cobalt (space group #194) (uniaxial tension along [0001] superimposed on a constant hydrostatic pressure of 8 GPa, other stress components relaxed, stress and strain relative to the hydrostatic state) was studied in PBEsol, where its magnetic moment (per 2-atom cell, at 0% tensile strain) equals 3.1 μB, its magnetic moment (per 2-atom cell, at 1% tensile strain) equals 3.11 μB, its magnetic moment (per 2-atom cell, at 2.5% tensile strain) equals 3.14 μB, its magnetic moment (per 2-atom cell, at 5% tensile strain) equals 3.18 μB, its magnetic moment (per 2-atom cell, at 7.5% tensile strain) equals 3.22 μB and its magnetic moment (per 2-atom cell, at 10% tensile strain) equals 3.25 μB.

The O atom (of those within 4 Å) whose 1s level changes most at an O vacancy holding one H (charge -1; with two electrons trapped on metals) in amorphous ternary oxide containing indium and zinc in a mole ratio of 1 to 2 was studied in LAK ΔSCF on r²SCAN geometries (remark: not checked against measurements; a learned potential made the glass; without the cell's charged background, about 0.2 eV higher per unit of positive charge; most sites may ionize in a larger cell; some sites include a lasting rearrangement of the glass; most sites are probably less stable than at charge +1), where its core-level O 1s binding-energy shift (relative to its element's mean in the defect-free film, mean over the 3 sites where it's bonded to 4 Zn) equals -0.15 eV.

Within HSE06 ΔSCF on r²SCAN+rVV10 geometries, a surface Al atom (bonded to 3 O, and to S of the adsorbate; 0.4 Å above the adsorbate-free surface's top heavy atom) beside adsorbed atomic S on Al2O3(0001) (α phase, clean surface) (surface coverage 0.73 nm⁻²) (remark: its lab check passed, but had no case like this; its calibration, in a metal, may not carry over) is found to have a core-level Al 2p3/2 binding energy (from the vacuum level of the adsorbate-free surface, calibrated to one measured line) of 78.79 eV.

Within ωB97M-V//r²SCAN+rVV10, the reaction Ca* + MoF6(g) → [1 Mo in Ca's place, with 4 F adsorbed]* + CaF2(g) at a top Ca atom (originally bonded to 5 O) on clean CaO(100) (1.37 nm² supercell) (remark: not checked against measurements) is found to have a reaction energy of the conversion of -4.67 eV.

N_O near the SiO2/GaN heterointerface on the polar faces (a-SiO2/GaN(0001) Ga-face, interface 1, 2.3 Å into the a-SiO2, site bonded to 2 Si) was studied in TASK (remark: one site in one model; shallow levels aren't counted), where its stable charge with the Fermi level at the VBM of GaN equals 0.00 e and its stable charge with the Fermi level at the CBM of GaN equals -1 e.

O interstitial near the m-HfO2(001)/a-SiO2 interface (2.1 Å into the monoclinic HfO2 from interface 1, bonded to 1 O at charge +2, bonded to 1 Hf + 2 Si at charge -2) was studied in HSE06 (remark: one site in one model; includes a wider rearrangement of the stack; the defect moves or rebonds away from this site; not converged with the cell's size; this method missed its lab check), where its effective correlation energy U (charge -1) equals -0.78 eV.

Within LAK on r²SCAN geometries, an O atom (bonded to 2 In and 2 Zn; 3.98 Å from the defect) at an O vacancy holding one H (charge +1; as H on metal; the missing O was bonded to 2 In and 1 Ga; nearest metals In at 2.0 Å, Ga at 2.0 Å, In at 2.1 Å, Ga at 3.2 Å and Zn at 3.6 Å) in a-InGaZnO (In:Ga:Zn = 2:1:2) (remark: such values missed their lab check; a learned potential made the glass; includes a lasting rearrangement of the glass) is found to have a quadrupole coupling C_Q of ¹⁷O of 2.80 MHz.

Within r²SCAN+rVV10, a free-standing (100) slab of nonpolar orthorhombic (Pbcn) Hf0.5Zr0.5O2 with 6 cation layers (1 O replaced (2 F for each) per 30 Å² surface cell per side, layer-by-layer Hf/Zr ordering, indices of the 4.9 × 5.7 × 5.2 Å bulk cell) (remark: not checked against measurements) is found to have a mean bond length of O bound to 3 cations (at the surface) of 2.08 Å and a mean Bader charge of O bound to 3 cations (at the surface) of -1.31 e.

substitutional Zn on an Hf site near the amorphous HfO2/amorphous InGa3Zn2O8 interface (depth 5.6 Å in a-HfO2 from interface 2, CN(O) = 7, EF at the a-InGa3Zn2O8 VBM, chemical potentials from hcp Zn and hcp Hf) was studied in HISS (remark: one site in one model; includes a wider rearrangement of the stack; not converged with the cell's size; a hybrid's energy for a metal is a doubtful reference; not checked against measurements), where its formation energy (charge 0) equals 9.47 eV and its formation energy (charge -1) equals 11.67 eV.

HCHO* dissociation to HCO* + H* on CO/Rh(111) with 9.9 CO species/nm² (supercell area of 1.01 nm²) was studied in r²SCAN+rVV10//rev-vdW-DF2 (remark: the same calculation in rev-vdW-DF2 missed its lab check on clean surfaces' barriers; the barrier may be too high, as the path starts above the reactants' lowest state; the slab's lower magnetic state isn't used), where its activation barrier from the adsorbed reactant equals 0.48 eV, its reverse activation barrier from the separately adsorbed products equals 0.85 eV and its energy of the transition state less that on the clean surface, both relative to the gas equals 0.73 eV.

A Ga atom (bonded to 4 O; 3.53 Å from the defect) at an O vacancy with one H 2.2 Å away (charge -1; as H on metal; the missing O was bonded to 1 Ga and 3 Zn; the metals nearest to the vacant site are Zn at 1.5 Å, Zn at 1.9 Å, Zn at 2.1 Å, Ga at 2.3 Å and Ga at 3.4 Å) in amorphous ternary oxide containing gallium and zinc in a mole ratio of 1 to 1 was studied in HSE06 on r²SCAN geometries (remark: such values missed their lab check; a learned potential made the glass; the structure isn't a minimum in HSE06; metals trap two of the electrons), where its quadrupole coupling C_Q of ⁷¹Ga equals 10.8 MHz.

Within LAK on r²SCAN geometries, a Zn atom (bonded to 4 O; to 5 O without the defect; 3.41 Å from the defect) at interstitial H (charge -1; as H on metal; nearest metals Zn at 1.5 Å, Zn at 1.8 Å, Zn at 1.9 Å, Zn at 2.9 Å and Zn at 3.4 Å) in a-InGaZnO (In:Ga:Zn = 2:1:3) (remark: such values missed their lab check; a learned potential made the glass; usually not the lowest form at this charge; includes a lasting rearrangement of the glass; the sign means little, as η is near 1) is found to have a quadrupole coupling C_Q of ⁶⁷Zn of 30.7 MHz.